Computed values

Compound & Space group & Method & Remark & Formation energy from the elements [eV atom⁻¹] & experimental value \\
\hline
Ca$_{2}$Cu$_{2}$PAs & No. 187 & MACE-MPA-0 (machine-learned potential) & - & -0.8 & - \\
BeHg$_{2}$STe$_{2}$ & No. 186 & WC & doubtful: it includes the strain energy of another functional's geometry & -0.2 & - \\
TiZrW$_{2}$N$_{4}$ & No. 38 & SG4 & - & -1.1 & - \\
D022 VNi$_{3}$ & No. 139 & DFT-r2SCAN & - & -0.2 & - \\
LiMgH$_{3}$ & No. 161 & DFT-HSE06 & - & -0.3 & - \\
Hf2NbSb & P4/mmm & DFT-HSE06 & doubtful: it includes the strain energy of another functional's geometry & -0.4 & - \\
GeSi$_{5}$ & No. 44 & LAK & doubtful: it includes the strain energy of another functional's geometry & 0.0 & - \\
Cd$_{6}$Te$_{5}$Se & No. 8 & DFT-r2SCAN & - & -0.6 & - \\
Hf2WIn & P4/mmm & optB88-vdW & - & -0.1 & - \\
CsB$_{2}$NbO$_{6}$ & No. 166 & N12 & - & -2.6 & - \\
Ba$_{4}$CaTe$_{5}$ & No. 139 & DFT-r2SCAN & - & -2.0 & - \\
TaRuBi & No. 216 & DFT-PBEsol & - & 0.0 & - \\
Mg$_{4}$In$_{3}$Ga & No. 123 & PET-OMat-S (machine-learned potential) & - & -0.1 & - \\
SrCaAg$_{2}$P$_{2}$ & No. 164 & PET-OMAD-S (machine-learned potential) & - & -0.8 & - \\
Ti$_{3}$Sb & No. 223 & PET-MAD-S 1.6 (machine-learned potential) & - & -0.5 & - \\
CaRuCu2 & R3m & PET-OMat-S (machine-learned potential) & - & 0.2 & - \\
BeCd$_{4}$Se$_{3}$Te$_{2}$ & No. 44 & r2SCAN+D4 & doubtful: it includes the strain energy of another functional's geometry & -0.6 & - \\
Al4AsSb3 & Pmm2 & DFT (LDA) & - & -0.2 & - \\
CsIn$_{2}$ & No. 74 & DFT (LDA) & - & -0.2 & - \\
NiAl & No. 156 & DFT-PBEsol & - & -0.3 & NiAl (Pm-3m): formation enthalpy = -118 kJ/mol, or -0.611 eV/atom \\
CsZnAlF$_{6}$ & No. 149 & DFT-r2SCAN & - & -3.3 & - \\
Ca$_{3}$Zr$_{2}$TiN$_{6}$ & No. 12 & DFT-PBEsol & - & -1.6 & - \\
Rb3TaSeTe3 & R3m & DFT-PBEsol & - & -0.8 & - \\
BaLaAuTe$_{3}$ & No. 63 & DFT-r2SCAN & - & -1.5 & - \\